DFT results

Within vdW-DF-C09, SiBiTe3 (P-31m) is found to have an enthalpy of formation of -0.17 eV per atom.

Within PBEsol, VMnCoSi (F-43m) is found to have a N(E) within ~0.2 eV of E_F of 0.873 states/eV per atom, a mean Fermi velocity ⟨v_F⟩ of 1.861 10⁵ m/s, a spin polarization near E_F of 76.12 %, a G_VRH of 94.22 GPa, an isotropic Young's modulus in the Voigt–Reuss–Hill (VRH) scheme of 252.2 GPa and an elastic tensor component C11 of 333.1 GPa.